Simulation summary

Europium substituting for calcium (Eu$_{\mathrm{Ca}}$) in Ba$_2$CaTe$_3$ (P-3m1) was studied in r²SCAN+rVV10 with HSE06 band edges, where its ZPL (e⁻ capture at q = +1) equals 1.62 eV, its relaxation energy for electron capture in charge state +1 equals 0.15 eV, its average phonon energy for electron capture in charge state +1 equals 16 meV, its lower bound on the Huang–Rhys factor S for electron capture in charge state +1 equals 9.0, its classical energy barrier to non-radiative electron capture by the defect in charge state +1 equals 3.66 eV and its E$_{em}$ (radiative e⁻ capture, initial charge +1) equals 1.47 eV. Within r²SCAN with HSE06 band edges, phosphorus substituting for oxygen (P$_{\mathrm{O}}$) in rutile SnO$_2$ (P4$_2$/mnm) (remark: further charges may be stable) is found to have an unpaired electron number in the q = +3 state of 0.00, an unpaired electron number in the q = +1 state of 0.00 and an unpaired electron number in the q = 0 state of 1. Interstitial H in ZnSb2O6 (P42/mnm) was studied in r²SCAN with HSE06 band edges, where its trap level E$_t$ − E$_v$ (0/1+) equals 2.74 eV and its trap depth E$_c$ − E$_t$ (0/1+) equals 0.02 eV. A dilute Ir impurity in epsilon-Fe2N-type W$_2$C was studied in DFT-r2SCAN (remark: it replaces W), where its solution energy at the solubility limit equals 1.70 eV and its volume change of the host lattice equals 0.1 Å³ per solute atom.